Simulation summary

| formula | symmetry | case | theory | remark | result | observed |
|---|---|---|---|---|---|---|
| Al4TeSeS2 | P3m1 | neutral aluminum vacancy (site 2 of 4), 32-atom simulation cell | HSE06 | - | computed max. energy gap near EF 0.811 eV; computed HOMO-LUMO energy gap ΔEHL 0.000 eV; largest local magnetic moment (spin contribution) 0.098 μB | - |
| GeCO4 | P1 | - | HSE06@PBE | - | computed energy gap 6.14 eV | - |
| HfTi3NbN5 | Imm2 | - | MACE-MPA-0 (machine-learned potential) | - | E_f -1.62 eV/atom | - |
| InAl5N6 | P3m1 | - | PBEsol+D3 | - | computed max. energy gap near EF 1.438 eV; computed HOMO-LUMO energy gap ΔEHL 1.438 eV | - |
| hexagonal close-packed Ti | - | (0001) face, 4.6 Å thick layer | PBEsol | - | average nearest-neighbour interatomic distance 2.626 Å; distance between the top and bottom atomic planes of the slab 2.022 Å; shortest interatomic distance 2.626 Å | - |
| Sc3In | - | (111) film, about 8 Å thick, with Mg for the outermost In | PBE | - | vacuum work function 3.11 eV | - |
| CoAg | P-6m2 | - | RPBE | without LO-TO splitting | highest optical phonon frequency at Γ 209 cm⁻¹ | - |
| HfTiVN3 | P3m1 | - | PBE | doubtful | E_f -1.41 eV/atom | - |
| Al2Cu | P2/m | (001) face, 13.2 Å thick layer | LDA | - | N(E) within ~0.2 eV of EF 0.361 states/eV per atom | - |
| NbFeSb | F-43m | neutral Fe interstitial, 24-atom cell | PBEsol | doubtful: the moment doesn't fit the electron count, so bands are partly filled on this k-mesh | net μ_spin per cell 1.849 μB; largest local magnetic moment (spin contribution) 1.689 μB | - |
| Al3InN4 | Pm-3m | neutral nitrogen vacancy (next to 6 Al), supercell size: 32 atoms, reference: pure elements | revPBE+D3(BJ) | doubtful: it includes the strain energy of another functional's geometry | formation energy 5.85 eV | - |
| RbC8 | P6/mmm | - | MACE-MPA-0 (machine-learned potential) | - | Voigt–Reuss–Hill shear modulus 62.00 GPa; modulus of elasticity (Hill average) 152.5 GPa; elastic tensor component C11 524.9 GPa; elastic tensor component C12 85.08 GPa; elastic tensor component C13 -6.86 GPa; elastic tensor component C33 60.58 GPa | - |
| Nb2Cd3P4 | P-43m | - | r2SCAN | - | N(E) within ~0.4 eV of EF 0.553 states/eV per atom | - |
| Zr2AlC MAX phase | - | (11-20) face, 8.2 Å thick layer | LDA | - | N(E) within ~0.2 eV of EF 0.745 states/eV per atom | - |
| ScSbSeTe2 | R3m | tellurium-site phosphorus (next to 3 Sc), 1 of 14 replaced | LDA | doubtful: it includes the strain energy of another functional's geometry | substitutional energy 1.31 eV | - |
| Al4PSb3 | Amm2 | - | PET-OMAD-S (machine-learned potential) | - | Debye temperature from elastic constants 299.9 K | - |
| Ti2Ta2NbVC6 | Amm2 | - | LDA | - | N(E) within ~0.4 eV of EF 0.393 states/eV per atom | - |
| GaAlNP | Pmm2 | neutral P-on-N antisite, 32-atom cell, from the pure elements | MACE-MPA-0 (machine-learned potential) | - | formation energy 0.49 eV | - |
| SnSi2Ge3 | P3m1 | neutral Si vacancy (site 2 of 4), 48-atom cell, from the pure elements | PBEsol | - | formation energy 2.31 eV | - |
| TiPtPd2Si4 | Pm | neutral palladium-on-titanium antisite, 32-atom simulation cell | LDA | - | N(E) within ~0.4 eV of EF 0.380 states/eV per atom | - |
| BiSbSeTe2 | Cm | selenium-site iodine (3-fold site), 1 of 6 replaced | MACE-MPA-0+D3(BJ) (machine-learned potential) | - | substitutional energy -0.33 eV | - |
| SiGe | Pm | neutral interstitial oxygen atom, 32-atom simulation cell | HSE06 | - | computed max. energy gap near EF 0.950 eV; computed HOMO-LUMO energy gap ΔEHL 0.950 eV | Si0.5Ge0.5 (alloy, amorphous): optical gap 1.45 eV (film, hydrogenated a-Si,Ge:H, about 50 at.% Ge, glow discharge, Tauc plot) |
| Ag | - | (0001) film, about 12 Å thick, with Al for the outermost Ag | PBE | - | vacuum work function 4.19 eV | - |
| PtNiSi2 | Pmn2_1 | - | rVV10 | - | computed energy gap 0.00 eV | - |
| LiSbTe2 | P-3m1 | (10-10) face, 7.4 Å thick layer | optB88-vdW | - | EA 4.33 eV | - |
| NaLiZrMoO6 | R3 | - | PBE | - | maximum phonon frequency at Γ (simulation cell) 847.6 cm⁻¹; ΔH_mix relative to Li2ZrMoO6 (R3) and Na2ZrMoO6 (R3) 14.28 meV per atom | - |
| ScAlN2 | R-3m | (10-10) face, 5.2 Å thick layer | r2SCAN | - | vacuum work function 4.05 eV | - |
| Al5In3N8 | Cm | - | PET-OMat-S (machine-learned potential) | - | ΔH_mix relative to InN (P63mc) and AlN (P63mc) 55.41 meV per atom | - |
| cubic Li3Sb | - | (110) face, 4.6 Å thick layer | PBEsol | - | EA 2.95 eV | Li3Sb (hexagonal, P63/mmc): electron affinity 2.9 eV (n-type) |
| Si2GeSn | P-4m2 | - | r2SCAN | - | unit cell dimension a 4.082 Å; lattice constant c 5.800 Å | - |
| Nb2W2CN3 | Pm | neutral H interstitial, 24-atom cell | PBEsol | - | N(E) within ~0.4 eV of EF 0.275 states/eV per atom | - |
| Pb2SeTe | Cm | - | r2SCAN | - | mean atomic volume 32.1 Å3/atom | - |